DFT results

At the PBE level, InAlSb2 (R-3m) shows a density of states N(E) averaged over approximately E_F ± 0.2 eV of 0.608 states/eV per atom and an average v_F of 7.553 10⁵ m/s.

According to PBE, MoWO5 (I4mm) (at a pressure of 5 GPa) has a volumetric strain of -3.837 %.

According to PBEsol, Ti4Ir7Co (C2/m) (at a pressure of 2.5 GPa) has a calculated band gap of 0.00 eV.

At the GFN1-xTB (tight binding) level, WMoS2Se2 (Cm) (-0.8% [010] uniaxial strain) shows a V/N of 18.0 Å3/atom.